First-principles data

Task: estimate the r²SCAN+rVV10 result for a surface Ir atom (bonded to 9 Ir, and to S of the adsorbate; 1.1 Å below the adsorbate-free surface's top heavy atom) beside reacted SF4 (split into F2OS (with O from the slab, on Ir) and 2 × F (on Ir)) on p(2×2)-O/Ir(111) (0.25 ML, fcc hollow) (coverage 0.98 per nm²) (remark: other products may be lower).
Answer: shortest bond length Ir-Ir 2.69 Å, longest bond length Ir-Ir 2.82 Å and bond length Ir-S (to the adsorbate) 2.19 Å